First-principles data

SrPd2As2 (space group I4/mmm), r2SCAN structure
functional: DFT-r2SCAN
mean Fermi velocity: 7.06 ×10⁵ m/s